Computed values

α-cristobalite SiO2(101) slab bearing 4.9 single silanols (≡Si-OH) per square nanometer of surface, band of the O-H stretch of weakly hydrogen-bonded OH bonded to Si (one mode per cell) at the reacting site before the step O-HfBr3* + H2S → O-HfBr2(SH)* + HBr (earlier: HfBr4 binds at O-H and loses Br as HBr), simulation cell of 1.6 nm²; HSE06-D3(BJ) (remark: such values missed their lab check in r2SCAN+rVV10); harmonic wavenumber 3690 cm-1
bare CuO(111), reaction CuCl2(PMe3)2* + 2 H* (on O) → Cu vacancy holding 2 H + CuCl2(PMe3)2(g) at a top Cu atom (originally bonded to 3 O), 1.39 nm² cell; r2SCAN+rVV10 (remark: not checked against measurements; a state is an ion pair, not a neutral adsorbed molecule; a state may be metastable; an electron also moves, which the equation doesn't show; another spin state is close in energy; r2SCAN+rVV10 distorts this crystal's cell); desorption energy of the etch product 2.52 eV
inward migration of atomic hydrogen at the (100) surface of molybdenum, 1.3 × 10¹⁴ H atoms/cm², migration from the most favorable site no deeper than 2.15 Å to the most favorable one 2.15–4.3 Å deep; BEEF-vdW on rescaled rev-vdW-DF2 geometries (remark: the same calculation in rev-vdW-DF2 missed its lab check); overall barrier (without zero-point energy) 0.34 eV
transition state of the gas-phase oxidative addition Rh(Me-amd)(CO)2 + GeH4 → RhH(Me-amd)(GeH3)(CO)2, singlet path; Me-amd: N,N'-dimethylacetamidinate; ωB97X-D3(BJ); Ge-H distance (breaking bond) 1.70 Å; Ge-H Mayer bond order (breaking bond) 0.56; Rh-Ge distance (forming bond) 2.65 Å; Rh-Ge Mayer bond order (forming bond) 0.47; Rh-H distance (forming bond) 1.71 Å; Rh-H Mayer bond order (forming bond) 0.42
GaAs [F-43m], substitutional Zn on the Ga site at a perfect screw dislocation, Burgers vector 1/2⟨110⟩, line along ⟨110⟩, core structure: glide set, reconstructed with a double period, one defect per 16.0 Å of line; HSE06 on r2SCAN geometries (remark: the same calculation in r2SCAN missed its lab check in Si); binding energy to the dislocation (positive if they attract, charge -1) 0.26 eV
HfO2 [Pca21], Al on Hf's site next to Si on Hf's site, charge 0, spin 1/2, about C1 symmetry, nucleus: Si with 4 O at 1.64 to 1.67 Å, part of the defect, 2.82 Å from the atom with the most spin; DD-PBE0 on HSE06 geometries (remark: a lower, rearranged state exists; the electron may be partly the host's own); net spin on the atom (in its Voronoi cell) -0.004 electrons
Co [Fm-3m], tin as a solute on the (111) face, unreconstructed vicinal (332) surface, close-packed B-type steps (triangular microfacet), terrace width 11.3 Å, one Sn atom per 7.3 Å of step length; r2SCAN+rVV10 on rescaled PBEsol geometries (remark: this method missed its lab check); binding energy to the step (from its best terrace site to its best step site, positive if it gathers at steps) 0.45 eV; change in the step energy per length (on moving the Sn from the terrace to the step) -61 meV/Å; log10 of the ratio of its best step site's occupancy to its best terrace site's (dilute Boltzmann estimate at 25 °C) 7.6; log10 of the ratio of its best step site's occupancy to its best terrace site's (dilute Boltzmann estimate at 200 °C) 4.8; log10 of the ratio of its best step site's occupancy to its best terrace site's (dilute Boltzmann estimate at 400 °C) 3.4
reaction Si3H8* → SiH3SiH2* + SiH3* on Ni-terminated δ-Ni2Si(100) (axes b < a < c) precovered with 2.9 CH2CHCH2 per nm², A = 1.05 nm²; harmonic transition-state theory on rev-vdW-DF2 (remark: this method missed its lab check on clean surfaces' barriers; the layer rearranges into a higher form than its reference, and a lower one may exist; an adsorbate has partly split; it may split as it lands); log10 of the forward rate constant in s⁻¹ (200 °C) 6.2; log10 of the forward rate constant in s⁻¹ (300 °C) 7.4; log10 of the forward rate constant in s⁻¹ (400 °C) 8.3
amorphous indium-zinc oxide (2:1 In:Zn), In atom (bonded to 6 O; 3.94 Å from the defect) at an O vacancy (charge +2; the missing O was bonded to 2 In and 1 Zn; nearest metals Zn at 1.5 Å, In at 2.1 Å, Zn at 2.7 Å, In at 2.9 Å and Zn at 3.1 Å); r2SCAN meta-GGA (remark: such values missed their lab check, which had only other elements; a learned potential made the glass); quadrupole coupling C_Q of ¹¹⁵In 336 MHz; field-gradient asymmetry η 0.47
C on As's site with added H near the interface of Al2O3 on As-terminated In0.5Ga0.5As(001), 3.8 Å into the In0.5Ga0.5As from interface 1, the upper As-terminated (001) face of In0.5Ga0.5As against Al2O3; HSE06 hybrid DFT (remark: one site in one model; shallow levels aren't counted); stable charge across the gap of In0.5Ga0.5As 0.00 e
corundum (Al2O3), iridium at the aluminum position (IrAl), charge +1, spin 1/2, about C3 symmetry, nucleus: Al with 6 O at 1.81 to 2.07 Å, 2.72 Å from the atom with the most spin; HSE06 hybrid DFT (remark: the isotropic part lacks core polarization); isotropic ²⁷Al hyperfine coupling a 4.88 MHz; axial ²⁷Al hyperfine coupling b (A∥ = a + 2b) 1.12 MHz
wurtzite AlN [P63mc], Mg on Al's site next to a vacancy of Al, net spin 2 μB at charge +2 and 1 μB at charge +1, in a metastable form at charge +1; DD-r2SCAN (remark: the same atoms are lower as another defect; one charge is never the lowest (negative U)); mass-weighted displacement ΔQ between the charge states (+2/+1) 1.15 amu^½ Å; largest displacement of an atom between the charge states (+2/+1) 0.10 Å